crystal & case & method & remark & NQCC C_Q for ¹⁷O [MHz] & electric-field-gradient (EFG) asymmetry η \\
\hline
InGaZnO$_{4}$ in the amorphous state & O atom (bonded to 3 In and 1 Zn at 2.07 to 2.18 Å), defect-free, melt-quenched sample 2 & r2SCAN & such values missed their lab check; a learned potential made the glass & 2.10 & 0.38 \\